Calculated properties

hexagonal Sr$_2$Au$_3$Al$_6$ (space group P$\bar{6}$2m, #189), (10$\bar{1}$0) surface plane, 6.9 Å thick film
functional: vdW-DF2
remark: doubtful: it includes the strain energy of another functional's geometry
specific surface energy: 1.03 J/m2

cubic ZrAuZn$_2$ (space group F$\bar{4}$3m, #216), (110) surface plane, 9.1 Å thick film
functional: HSE06 hybrid DFT
remark: doubtful: it includes the strain energy of another functional's geometry
specific surface energy: 1.25 J/m2

trigonal Ga$_2$AlAs$_3$ (space group P31m, #157), (10$\bar{1}$0) surface plane, 12.0 Å thick film
functional: DFT (PBEsol)
specific surface energy: 0.68 J/m2

trigonal SrY$_2$S$_3$ (space group P$\bar{3}$m1, #164), (11$\bar{2}$0) surface plane, 4.0 Å thick film
functional: HSE06 hybrid DFT
remark: doubtful: it includes the strain energy of another functional's geometry
specific surface energy: 0.94 J/m2

tetragonal Fr$_4$HfTe$_4$ (space group I$\bar{4}$2m, #121), (110) surface plane, 5.5 Å thick film
functional: MS0
remark: doubtful: it includes the strain energy of another functional's geometry
specific surface energy: 0.18 J/m2

RuAl2 (space group I4/mmm), (101) surface, 5.9 Å film
functional: MACE-MPA-0+D3(BJ) (machine-learned potential)
specific surface energy: 2.51 J/m2

rhombohedral ZnO (zinc oxide) (space group R3m, #160), (11$\bar{2}$0) surface plane, 8.1 Å thick film
functional: DFT-LDA
remark: doubtful: it includes the strain energy of another functional's geometry
specific surface energy: 1.46 J/m2

LaRhGe2 (space group Cmcm), (001) surface, 8.7 Å film
functional: HSE06 hybrid DFT
remark: doubtful: it includes the strain energy of another functional's geometry
specific surface energy: 1.17 J/m2

tetragonal Y$_4$ScS$_4$ (space group I4/m, #87), (100) surface plane, 8.4 Å thick film
functional: r2SCAN meta-GGA
specific surface energy: 0.93 J/m2

tetragonal ScNbGe (space group I4/mmm, #139), (001) surface plane, 7.4 Å thick film
functional: r2SCAN meta-GGA
specific surface energy: 1.00 J/m2

tetragonal Sc$_5$IrNi$_4$ (space group P4/mmm, #123), (110) surface plane, 4.4 Å thick film
functional: r2SCAN meta-GGA
specific surface energy: 1.44 J/m2

Co5Pt2 (space group C2/m), (001) surface, 11.4 Å film
functional: HSE06 hybrid DFT
remark: doubtful: it includes the strain energy of another functional's geometry
specific surface energy: 1.62 J/m2

monoclinic CoRuP$_2$ (space group P2$_1$/m, #11), (001) surface plane, 17.3 Å thick film
functional: r²SCAN+rVV10
specific surface energy: 2.02 J/m2

tetragonal Pt$_3$Cu$_2$ (space group P4/m, #83), (110) surface plane, 12.9 Å thick film
functional: DFT (PBEsol)
specific surface energy: 2.21 J/m2

monoclinic Rh$_5$NiIn$_6$ (space group P2/m, #10), (001) surface plane, 20.5 Å thick film
functional: optB88-vdW
remark: doubtful: it includes the strain energy of another functional's geometry
specific surface energy: 1.12 J/m2

CaMgAg5 (space group I-4m2), (100) surface, 3.5 Å film
functional: PET-OMat-S (machine-learned potential)
specific surface energy: 0.85 J/m2

orthorhombic PtCu (space group Pmc2$_1$, #26), (110) surface plane, 11.4 Å thick film
functional: MEAM (force field)
specific surface energy: 1.84 J/m2

trigonal FeCo$_4$Ni (space group P3m1, #156), (11$\bar{2}$0) surface plane, 3.7 Å thick film
functional: HSE12
remark: doubtful: it includes the strain energy of another functional's geometry
specific surface energy: 1.25 J/m2

Mg3WN3 (space group Cmcm), (001) surface, 11.1 Å film
functional: r²SCAN+D3(BJ)-ATM+SOC
specific surface energy: 1.31 J/m2

tetragonal CaNi$_4$Si$_6$ (space group I$\bar{4}$2m, #121), (001) surface plane, 12.6 Å thick film
functional: r²SCAN+rVV10
specific surface energy: 1.40 J/m2

Cs2MgSnTe4 (space group I-42m), (100) surface, 13.6 Å film
functional: HSE06 hybrid DFT
specific surface energy: 0.15 J/m2

LiRaFeF6 (space group P312), (11-20) surface, 10.6 Å film
functional: HSE06 hybrid DFT
specific surface energy: 0.46 J/m2

rock-salt InAs (space group Fm-3m), (110) surface, 12.0 Å film
functional: r²SCAN+SOC
specific surface energy: 0.59 J/m2
observed: InAs (F-43m): surface energy 0.43 J/m² (single crystal, (110) face, indentation)

CdZn3S2Te2 (space group P3m1), (11-20) surface, 8.3 Å film
functional: DFT-LDA
remark: doubtful: it includes the strain energy of another functional's geometry
specific surface energy: 0.43 J/m2